DFT results

Calculations on the reaction Ta(NMe2)5 → Ta(NMe2)4* + NMe2* (Ta(NMe2)5 = pentakis(dimethylamido)tantalum) at a full inhibitor layer of acetylacetone (enol) (bound by Hacac → C5H7O2* + ½ H2; 2.7 per nm²), less one molecule per cell, on bare Cu(111) surface (cell footprint 1.48 nm², gas pressure set to 10 Pa) with transition-state theory on rev-vdW-DF2//r2SCAN+rVV10 (remark: not checked against measurements; an unconfirmed saddle; the inhibitors move aside, over an unknown barrier; the product can fall back, so it assumes a further step that takes 1 s; with estimated vibrations) yield a log₁₀ of the net reaction rate per surface site (s⁻¹) at 150 °C, side reactions ignored of -25.5, a log₁₀ of the net reaction rate per surface site (s⁻¹) at 250 °C, side reactions ignored of -23.5 and a log₁₀ of the net reaction rate per surface site (s⁻¹) at 350 °C, side reactions ignored of -22.1.
Calculations on the reaction MoO2Cl2 → MoO2Cl* + Cl* on clean CoSi₂(111) terminated by a Si-Co-Si trilayer (cell footprint 1.10 nm², gas pressure set to 10 Pa) with transition-state theory on optB88-vdW//r2SCAN+rVV10 (remark: r2SCAN+rVV10 missed its lab check on sticking probabilities; a higher saddle may lie on the way; other bonds change too; the adsorbed molecule has a nearly broken bond; the product can fall back, so it assumes a further step that takes 1 s) yield a log₁₀ of the net reaction rate per surface site (s⁻¹) at 150 °C, side reactions ignored of -2.7, a log₁₀ of the net reaction rate per surface site (s⁻¹) at 250 °C, side reactions ignored of -2.2, a log₁₀ of the net reaction rate per surface site (s⁻¹) at 350 °C, side reactions ignored of -1.9 and a log₁₀ of the net reaction rate per surface site (s⁻¹) at 450 °C, side reactions ignored of -1.7.